Compound & Case & Functional & Remark & Unit-cell dimension a [Å] & Unit-cell dimension along the b axis [Å] & Lattice constant c [Å] \\
\hline
polar orthorhombic (Pca21) HfO2 with Sr on 6.25% of the cation sites and compensating vacancies on 3.12% of the O sites & (001) film at -2% biaxial strain, one quasi-random Hf30Sr2O62 cell & DFT-LDA & not checked against measurements & 5.102 & 4.881 & 5.120 \\